Mg₂ZnCl₆, Se(Cl) (next to 1 Mg and 2 Zn) in a sheet, on 1 of 18 sublattice sites / PBE / total spin magnetic moment of the cell 1 Bohr magnetons / maximum local spin moment 0.331 Bohr magnetons